DFT results

compound & case & theory & remark & result \\
\hline
Br-doped CdTe (F-43m, 4.5×10²⁰ cm⁻³, 3.12% of Te sites substituted) & periodic array of neutral dopants, at the undoped r2SCAN+rVV10 lattice, no spin-orbit coupling & TASK on r²SCAN geometries & the same calculation in HSE06 missed its lab check & calculated change in the band gap (undoped host with as many electrons in jellium) -0.032 eV \\
Ia-3 In$_2$O$_3$ with 4.8×10²⁰ Ta atoms/cm³ occupying 1.56% of the In positions & periodic array of neutral dopants, site beside 6 O, at the undoped r2SCAN lattice, site symmetry 2, no spin-orbit coupling & r2SCAN & the same calculation in HSE06 missed its lab check; another form is close in energy, and other methods may prefer it & calculated change in the band gap (undoped host with as many electrons in jellium) -0.020 eV; rise of the absorption edge (undoped host with as many electrons in jellium) 1.206 eV; optical effective mass (undoped host with as many electrons in jellium) 0.388 m_e; unscreened plasma energy (undoped host with as many electrons in jellium) 1.84 eV \\
bulk ZnTe (F-43m) in which Na substitutes for 6.25% of the Zn (N_Na = 1.1×10²¹ cm⁻³) & periodic array of neutral dopants, at the undoped r2SCAN+rVV10 lattice, no spin-orbit coupling & TASK on r²SCAN geometries & the same calculation in HSE06 missed its lab check & calculated change in the band gap (undoped host with as many holes in jellium) 0.024 eV; rise of the absorption edge (undoped host with as many holes in jellium) 0.474 eV; optical effective mass (undoped host with as many holes in jellium) 0.542 m_e; unscreened plasma energy (undoped host with as many holes in jellium) 1.68 eV \\
2H-WSe2 (P63/mmc) with Ti on 4.17% of the W sites (6.7×10²⁰ cm⁻³) & bulk layered crystal, periodic array of neutral dopants, at the undoped r2SCAN+rVV10 lattice, no spin-orbit coupling & r²SCAN on r²SCAN+rVV10 geometries & the same calculation in HSE06 missed its lab check & calculated change in the band gap (undoped host with as many holes in jellium) 0.013 eV \\
hexagonal ZnO (P63mc) in which H substitutes for 1.39% of the O (dopant concentration 5.9×10²⁰ cm⁻³) & periodic array of neutral dopants, at the undoped r2SCAN lattice, no spin-orbit coupling & LAK on r²SCAN geometries & the same calculation in HSE06 missed its lab check & calculated change in the band gap (undoped host with as many electrons in jellium) -0.004 eV; rise of the absorption edge (undoped host with as many electrons in jellium) 0.920 eV; optical effective mass (undoped host with as many electrons in jellium) 0.398 m_e; unscreened plasma energy (undoped host with as many electrons in jellium) 1.43 eV \\
bulk BP (F-43m) in which C substitutes for 6.25% of the B (N_C = 2.7×10²¹ cm⁻³) & periodic array of neutral dopants, at the undoped r2SCAN lattice, no spin-orbit coupling & TASK on r²SCAN geometries & the same calculation in HSE06 missed its lab check & calculated change in the band gap (undoped host with as many electrons in jellium) -0.038 eV; optical effective mass (undoped host with as many electrons in jellium) 0.416 m_e; unscreened plasma energy (undoped host with as many electrons in jellium) 2.98 eV \\
MgZnO2 (Pmc21) with In on 12.5% of the Zn sites (2.6×10²¹ cm⁻³) & ordered alloy, periodic array of neutral dopants, at the undoped r2SCAN lattice, no spin-orbit coupling & LAK on r²SCAN geometries & the same calculation in HSE06 missed its lab check & calculated change in the band gap (undoped host with as many electrons in jellium) -0.029 eV; rise of the absorption edge (undoped host with as many electrons in jellium) 1.556 eV; optical effective mass (undoped host with as many electrons in jellium) 0.595 m_e; unscreened plasma energy (undoped host with as many electrons in jellium) 2.48 eV \\
Be-doped BP (F-43m, 6.7×10²⁰ cm⁻³, 1.56% of B sites substituted) & periodic array of neutral dopants, at the undoped r2SCAN lattice, no spin-orbit coupling & HSE06 on r²SCAN geometries & this method missed its lab check & calculated change in the band gap (undoped host with as many holes in jellium) -0.015 eV; optical effective mass (undoped host with as many holes in jellium) 0.394 m_e; unscreened plasma energy (undoped host with as many holes in jellium) 1.53 eV \\